Calculated properties

bare Si0.5Ge0.5(100) in the p(2×2) buckled-dimer reconstruction, C atom (bonded to H and 2 C, and to Ge of the surface) of intact adsorbed RuCp2, adsorption density 0.82 nm⁻²
functional: r²SCAN ΔSCF on r²SCAN+rVV10 geometries
remark: its lab check passed, but had no case like this; one random arrangement of the alloy; partly dissociated, with a bond stretched by over 18%
C 1s core ionization energy (relative to the vacuum level of the surface with no adsorbate, calibrated using one experimental peak): 289.24 eV

Al2O3 on Si(001), Si atom (bonded to 1 H at 1.54 Å, 1 O at 1.70 Å and 2 Si at 2.31 to 2.35 Å; bonded to the added H; 0.7 Å into the Si from the interface) at interstitial H (charge -1; 0.9 Å into the Si from the interface) in a stack
functional: HSE06 ΔSCF
remark: atoms' shifts narrowly missed their lab check; one small model of the interface; the frozen core made Si's shifts 12% too large in test molecules
ΔEB(Si 2p) relative to the same atom in the defect-free system: -1.34 eV

the reaction RhCl(PF3)2* → Rh(PF3)2* + Cl* on Rh(211) precovered with 11.2 B per nm², 1.78 nm² cell
functional: RPBE//rev-vdW-DF2
remark: the surface itself rearranges; only an estimate, as no saddle converged; the clean surface's value is doubtful
transition-state energy relative to that on the clean surface, both referenced to the gas phase: 0.19 eV

polar orthorhombic hafnium dioxide (No. 29), native O interstitial paired with a native O interstitial, charge -1, spin 1/2, about C1 symmetry, nucleus: O with 3 Hf at 2.04 to 2.17 Å, 2.51 Å from the atom with the most spin
functional: DD-PBE0 on HSE06 geometries
remark: this charge is never the stable one; the electron may be partly the host's own
¹⁷O isotropic hyperfine coupling constant: -6.50 MHz
electron–nuclear dipolar coupling constant T for ¹⁷O (A∥ = A_iso + 2T): -5.79 MHz
¹⁷O nuclear quadrupole coupling e²Qq/h: 1.83 MHz
net spin within the atom's Voronoi cell: 0.032 electrons

bimolecular oxidative-addition reaction between RhH(PF3)3(g) and CH4(g) producing RhH2(CH3)(PF3)3(g)
functional: ωB97X-D3(BJ)
ΔS_rxn at 298 K and 1 bar: -145.4 J/(mol K)
zero-point energy correction to the reaction enthalpy: 5.1 kJ/mol

single Ru adatom at a type-A step edge (square microfacet) of Ru(0001) with every third edge atom replaced by Ge
functional: PBEsol
remark: the same calculation in r2SCAN+rVV10 missed its lab check on barriers; functionals disagree on its spin; the added element's arrangement is assumed
exchange barrier for interlayer transport down the step, measured from the upper-edge site: 0.581 eV
step-edge (Ehrlich–Schwoebel) barrier for interlayer exchange, descent saddle minus terrace saddle: 0.069 eV

cation-codoped polar orthorhombic Hf0.5Zr0.5O2 containing La (6.25% of cation sites) and W (3.12% of cation sites), relaxed lattice parameters and positions (zero stress), one Zr15Hf14La2WO64 SQS, no configurational averaging
functional: r²SCAN+rVV10
average effective coordination number of La: 6.8
average bond length lav of La: 2.372 angstrom
average effective coordination number of Hf: 6.6
average bond length lav of Hf: 2.132 angstrom
average effective coordination number of Zr: 6.7
average bond length lav of Zr: 2.147 angstrom

hydroxylated α-Al2O3(0001) (15.3 bridging OH/nm²), band of the symmetric Al-O stretch of OH bonded to two Al and Hf (mixed with the symmetric Hf-O stretch of OH bonded to Hf; one mode per cell) at the reacting site before the step O-H* + O-Hf(OH)3* → (O)2Hf(OH)2* + H2O (earlier: HfCl4 binds at O-H and loses Cl as HCl, then H2O replaces the grafted group's Cl with OH, releasing HCl (three times)), 1.4 nm² per periodic cell
functional: rev-vdW-DF2
remark: such values missed their lab check in r2SCAN+rVV10; less sure, as it couples to atoms that were held
harmonic normal-mode frequency: 606 cm^-1

SrZrO3 (perovskite, 8 f.u. cell, 1 Sc in place of Zr, 1 F in place of O), space group P1, fully optimized lattice, most stable atomic arrangement found
functional: HSE06 on r²SCAN+rVV10 geometries
remark: not checked against measurements
calculated energy gap: 5.32 eV

H interstitial in an amorphous In-Sb mixed oxide (In:Sb = 5:1 by moles of metal), charge state q = -1, hydroxyl with r(O–In) = 2.16, 2.19, 2.63 Å and r(H···O) = 2.15 Å to the next O
functional: r2SCAN
remark: a learned potential made the glass; this method's wavenumbers just missed their lab check
calculated harmonic O-H stretch frequency: 3626 cm^-1
d(O–H): 0.971 angstrom
Bader charge on H: 0.56 e

SiH2I2 adsorbed on Si-terminated Mo3Si(110) precovered with 8.9 Cl per nm², 1.35 nm² cell
functional: r²SCAN+rVV10//rev-vdW-DF2
remark: the same calculation in rev-vdW-DF2 missed its lab check on clean surfaces; it may split as it lands; an adsorbed state may be short-lived; it binds differently on the clean surface
weakening of adsorption relative to the clean surface (positive if weaker): 1.55 eV

Si-site Mn at the symmetric tilt grain boundary with (114) boundary plane and [1-10] tilt axis in C11b MoSi2, 0.81 nm² per solute atom
functional: PBEsol
remark: not checked against measurements; the fracture surfaces are metastable
change in Griffith work of interfacial separation per solute atom (Rice-Wang, negative if embrittling), solute at the energetically preferred site on either fracture surface: 1.42 eV

single Pt atom adsorbed at the B step edge (triangular microfacet) of Zr(0001)
functional: transition-state theory on PBEsol
remark: the same calculation in r2SCAN+rVV10 missed its lab check on barriers
hopping rate per path along the step edge, at its foot, at 25 °C: 9.4e+09 s⁻¹
hopping rate per path along the step edge, at its foot, at 100 °C: 2.5e+10 s⁻¹

isolated Nb adatom at the A step of stepped Pd(111) (square microfacet)
functional: PBEsol
remark: the adatom is metastable, as it's lower once it enters or rearranges the surface
adatom energy at the step bottom relative to the terrace: -1.545 eV

Si2H6* + Cl* -> SiH3SiH2* + HCl* on Co/Si-terminated CoSi(100), Cl precoverage 8.5 per nm², slab cell with a surface area of 1.17 nm²
functional: optB88-vdW//rev-vdW-DF2
remark: not checked against measurements; the surface itself rearranges; it may split as it lands; the layer rearranges into a higher form than its reference, and a lower one may exist
ΔE_rxn (species adsorbed separately): 0.81 eV

N on C's site with added H near the interface of nitrided SiO2 on the polar faces of 4H-SiC, 6.4 Å into the 4H-SiC from interface 1, the Si face, (0001), of 4H-SiC against nitrided SiO2
functional: r2SCAN
remark: one site in one model; its depth differs with its charge; not checked against measurements
binding energy of H (positive for bound) referenced to the H interstitial 4.9 Å deep in 4H-SiC, EF at the valence-band maximum of 4H-SiC: -0.40 eV